First-principles data

## Al8Cu4Ca [I4/mmm, tetragonal]
DFT-r2SCAN results
enthalpy of formation: -0.29 eV/atom

## Sn2AgCa [Cmcm, orthorhombic]
DFT-r2SCAN results
enthalpy of formation: -0.36 eV/atom

## C10H6OS2 [P2_12_12_1, orthorhombic]
r2SCAN+rVV10 results
enthalpy of formation: 0.03 eV/atom

## AcPO4 [P2_1/c, monoclinic]
DFT-r2SCAN results
enthalpy of formation: -3.33 eV/atom